Computed values

Task: estimate the TASK result for Si_C near the SiO2/4H-SiC polar-face interfaces (model 3) (0.5 Å into the 4H-SiC from interface 2, the C face, (000-1), of 4H-SiC against SiO2, at a site bonded to 4 Si) (remark: one site in one model; includes a wider rearrangement of the stack; not converged with the cell's size; the same calculation in HSE06 missed its lab check).
Answer: thermodynamic charge-state transition energy (+1/0) measured from the valence band top of 4H-SiC 0.40 eV